Simulation summary

Rb4RuF6 [R-3c] by r2SCAN, of the electrons alone, at long wavelengths → n 1.519, birefringence Δn 0.019
Pd3SnO8 [P2_1/c] by strained cells' levels (r2SCAN, without spin-orbit coupling) → deformation potential constant E1 for electrons 4.8 eV
LiWN2 [P6_3/mmc] by r2SCAN+rVV10 → volume per atom 9.5 Å3/atom
Cs4KNiO4 [P21/c] by r2SCAN+U → ΔEf -1.19 eV per atom
MgNiO2 [R-3m], temperature: 300 by r2SCAN+U (remark: without scattering by spins) → largest principal value of the r2SCAN+U BTE lattice thermal conductivity tensor at 300 K 26.81 W/mK, orientation-averaged κph at 300 K with all elements monoisotopic (Boltzmann transport, r2SCAN with a Hubbard U correction) 26.67 W/mK, κL along a at 300 K (BTE, r2SCAN+U) 26.81 W/mK, κ_lat,b (300 K, BTE, r²SCAN+U) 26.81 W/mK, c-axis lattice thermal conductivity at 300 K from the Boltzmann transport equation with r2SCAN+U 21.79 W/mK
Mg2Ga2(CN2)5 [P-1] by r2SCANh → calculated minimum direct band gap 3.95 eV, calculated band gap including spin-orbit coupling 3.93 eV, ρ 2.56 g/cm3, formation energy ΔEcp relative to the most competing phases 147 meV per atom
CdNiPtO4 [P4_122] by r2SCAN+U → maximum local magnetic moment 1.69 μ_B, saturation magnetization 0.00 T, energy gain of the FM state over the most stable alternative spin configuration -2 meV per magnetic atom
ordered InGe1.5Si0.5S [P3m1] by r2SCAN+rVV10 → ρ 4.64 g/cm3, formation energy ΔEcp relative to the most competing phases 32 meV per atom, atomization energy per atom 3.88 eV per atom